Crystal, Symmetry, Theory, Remark, Direct absorption onset at α = 1 μm⁻¹ [eV], Calculated energy difference ΔE (absorption onset minus band gap) [eV], Direct absorption onset at α = 10 μm⁻¹ [eV], 589 nm absorption coefficient due to k-conserving transitions [per μm], Ideal solar conversion efficiency of a 0.5 micron thick PV cell without phonon-assisted absorption [%]
ErDySe2Br2, Pmm2, r2SCAN+rVV10 shifted to the HSE06 gap, 4f levels left out, 3.83, 0.68, 3.93, 0.00, 0.4